First-principles data

Crystal, System, Method, Remark, "ΔE_removal at the most favorable site found, with any ligands drawn from the surface [eV]"
"dimer-reconstructed Si(100)-(2×1) surface, each dimer atom capped by one H, after uptake of 3.4 HCl nm⁻²", "removal of one surface atom as SiCl3(g), 1.18 nm² surface cell", r2SCAN+rVV10, "not checked against measurements; a rebuilt layer, which a real surface needn't reach; an upper bound", 2.96
"initially bare Cu(110), after adsorbing 8.4 Cl per nm²", "removal of one surface atom as CuCl(g), 0.72 nm² cell", rev-vdW-DF2//r2SCAN+rVV10, not checked against measurements; an upper bound, 2.97